* Mg2Sn2Bi in P21/m, 119Sn Mössbauer spectrum: r2SCAN+rVV10 mean IS (vs. CaSnO3 or SnO2) 2.59 mm/s
* Ba2PdAu3Sb4 in P-4m2: r2SCAN+rVV10 real part ε_1 of the complex permittivity for 633 nm light 3.3, optical dielectric constant (imaginary part, 633 nm) 12
* C7H5Cl3O in P21/c, #14: r2SCAN+rVV10 formation enthalpy -0.2 eV atom⁻¹
* Ba2CaMg3Sn4 in P-4m2: DFT-r2SCAN CIELAB lightness L* 74, redness (a*) -2, b* value -3, C* 4
* LiLaZn2H8 in P-3, #147: DFT-HSE06 theoretical energy gap 3.4 eV
* TaNb12Ir3 in Pmmm: DFT-r2SCAN real part ε_1 of the complex permittivity for 633 nm light -3.4, optical dielectric constant (imaginary part, 633 nm) 37
* Ni4RhZn5 in P4/mmm, #123: DFT-r2SCAN C_abs/V of a small sphere in water (400–700 nm) 24 μm²/μm³, C_abs/V of a small sphere in water (700–1350 nm) 5.3 μm²/μm³
* BaMg2Si2O7 in C2/c: DFT-r2SCAN effective electron mass at 3° to the a direction 0.43 m_e, b-axis electron effective mass 0.44 m_e, electron effective mass along a direction 3° from the reciprocal axis c* 0.45 m_e
* zircon-type bismuth vanadate: DFT-r2SCAN Pugh's ratio B/G 3.29, longitudinal sound velocity v_L 5.29 km/s, transverse sound velocity 2.46 km/s, mean sound speed 2.77 km/s, θ_Debye 340 K, κ_min 0.96 W/m-K
* BaY2In2 in P4/mbm, #127: DFT-r2SCAN ħω_p 2.83 eV, rms band velocity at the Fermi level 3.64 ×10⁵ m/s, electrical resistivity times electron MFP 24.8 ×10⁻¹⁶ Ω m², smallest intraband plasma frequency 2.03 eV, maximum plasma frequency 3.96 eV, resistivity × MFP along the best axis 14.3 ×10⁻¹⁶ Ω m²
* GdBi4O8 in Cm, #8: DFT-HSE06 theoretical energy gap 0.6 eV
* SrMg2PtGa in I4mm, #107: DFT-r2SCAN Pt–Ga nearest-neighbor distance 2.49 Å, Mg–Pt nearest-neighbor distance 2.70 Å, Sr–Ga nearest-neighbor distance 3.36 Å
* Ag5SF5 in C2/m, #12: DFT-r2SCAN Ag–F nearest-neighbor distance 2.22 Å, Ag–S nearest-neighbor distance 2.41 Å
* Ba3Ta4MoO15 in P4/mbm: DFT-HSE06 theoretical energy gap 0.0 eV
* Ba4SiP4 in P-43n: r2SCAN+rVV10 CBM effective mass 2.10 m_e
* MgPd4In3 in I4/mmm, #139: DFT-r2SCAN interband contribution to ε_2 at 3 eV 7.1, interband contribution to ε_2 at 5 eV 5.9
* LaZnBiO in P4/nmm: DFT-r2SCAN La–O nearest-neighbor distance 2.42 Å, Zn–Bi nearest-neighbor distance 2.79 Å
* Ba3InAs3 in Pnma, #62: r2SCAN+rVV10 n-type DOS effective mass 0.68 m_e, effective density of states at the conduction band edge at room temperature 1.4e+19 cm^-3, energy difference between the first and second conduction bands 0.02 eV, hole effective mass m_p* 0.81 m_e, effective hole mass for density of states calculations 1.1 m_e, VB effective density of states at room temperature 2.8e+19 cm^-3
* Sc4Pd2Ga in R-3m, #166: DFT-r2SCAN CIELAB lightness L* 72, redness (a*) 4, b* value 5, C* 7
* RbAg(HF2)2 in I222, #23: DFT-r2SCAN zz component of the H electric-field-gradient tensor in its principal axis system 0.81 ×10²¹ V/m², EFG asymmetry parameter η at the H site 0.02, abs(C_Q) for H 0.056 MHz, highest NQR transition frequency for H 0.042 MHz, zz component of the F electric-field-gradient tensor in its principal axis system 9.69 ×10²¹ V/m², EFG asymmetry parameter η at the F site 0.49
* Sc4GeSbTe2 in P2/m, #10: DFT-r2SCAN formation enthalpy -1.2 eV atom⁻¹
* Rb5AuO2Se in P4/mmm: r2SCAN+rVV10 energy above the convex hull 1 meV per atom, E_coh 3.00 eV atom⁻¹, density 4.29 g/cm3, SOC-corrected formation energy -1.183 eV atom⁻¹
* MnGa in I4/mmm, #139: DFT-r2SCAN reflectance at 450 nm 49 %, reflectance at 550 nm 54 %, reflectance at 633 nm 57 %, reflectance at 650 nm 57 %
* Ca2CuGa6 in P-3m1, #164: DFT-r2SCAN formation enthalpy -0.4 eV atom⁻¹
* AsPO5 in P212121, #19: DFT-r2SCAN rigidity modulus 76.4 GPa, E 189 GPa, Poisson's ratio (μ) 0.24, density 3.92 g/cm3, inverse volume compressibility 112 GPa, elastic anisotropy (universal index) 1.5
* MnCr2Se4 in Fd-3m, #227: DFT-r2SCAN Curie temperature 194 K, magnetic ordering temperature in the mean-field approximation 302 K, Curie–Weiss θ 221 K, bandwidth of spin-wave excitations 84 meV, spin-wave stiffness 53 meV Å², exchange stiffness constant 1.5 pJ/m
* RbEr2Cu3Se5 in Cmcm, #63: DFT-r2SCAN Bader volume averaged over Rb sites 26.1 Å^3, Bader volume averaged over Er sites 15.1 Å^3, Bader volume averaged over Cu sites 14.8 Å^3, Bader volume averaged over Se sites 29.8 Å^3
* Ca3CuIn3Sn2 in P-62m, #189: DFT-r2SCAN abs(C_Q) for Cu 2.79 MHz, highest NQR transition frequency for Cu 1.39 MHz, zz component of the In electric-field-gradient tensor in its principal axis system -7.27 ×10²¹ V/m², EFG asymmetry parameter η at the In site 0.12, abs(C_Q) for In 136 MHz, highest NQR transition frequency for In 22.6 MHz
* Ca2ZrRuO6 in P21/c, #14: DFT-r2SCAN Pugh's ratio B/G 2.30, longitudinal sound velocity v_L 7.42 km/s, transverse sound velocity 3.89 km/s, mean sound speed 4.36 km/s, θ_Debye 564 K, κ_min 1.6 W/m-K
* RbKCO3 in C2/c: DFT-r2SCAN formation enthalpy -1.9 eV atom⁻¹
* TiP2S6 in R3, #146: r2SCAN+rVV10 formation enthalpy -0.7 eV atom⁻¹
* Nd3N2SeBr in Pnma, #62: r2SCAN+rVV10 volume 24 Å³ per atom